DFT results

[HISS] monoclinic HfO2 (P2_1/c, No. 14), W_Hf-V_Hf associate, total spin moment of 2 μB in the +2 charge state and 1 μB in the +1 charge state (remark: the same atoms are lower as another defect; the pair isn't bound at some charges): generalised configuration coordinate offset ΔQ between the +2 and +1 charge states = 3.69 amu^½ Å, peak atomic displacement for the +2/+1 charge-state pair = 0.26 angstrom
[DD-r2SCAN] BN (F-43m, No. 216), Co_B, total spin moment of 1 μB in the +1 charge state and 2 μB in the 0 charge state: generalised configuration coordinate offset ΔQ between the +1 and 0 charge states = 0.75 amu^½ Å, peak atomic displacement for the +1/0 charge-state pair = 0.09 angstrom
[DFT (r2SCAN)] zinc-blende InP (F-43m), Pd on In's site, net spin 2 μB at charge +1 and 3 μB at charge 0 (remark: the same atoms are lower as another defect; the spin is unsure): generalised configuration coordinate offset ΔQ between the +1 and 0 charge states = 1.52 amu^½ Å, peak atomic displacement for the +1/0 charge-state pair = 0.06 angstrom
[hybrid DFT (HSE06)] near-interface N_O in an a-SiO2/a-InGaZnO4 stack, d = 5.5 Å from interface 1 into a-SiO2, local coordination 2 × Si (remark: one site in one model; includes a wider rearrangement of the stack; not converged with the cell's size; an unsure charge correction; this method missed its lab check; includes rebonding): mass-weighted structural difference between the equilibrium geometries in charge states +5 and +3 = 17.4 amu^½ Å